Computed values

## rhombohedral HfSe6Zr3 [R3, No. 146]
PET-MAD-S 1.6 (machine-learned potential) results
bulk modulus: 67 GPa

## orthorhombic Ag2S2SeTe [Cmc21, No. 36]
PET-OMAD-S (machine-learned potential) results
bulk modulus: 41 GPa

## rhombohedral Au2Bi2InSb [R3m, No. 160]
DFT (PBEsol) results
bulk modulus: 73 GPa

## cubic Li3Na5 [Im-3m, No. 229]
r2SCAN meta-GGA results
bulk modulus: 9 GPa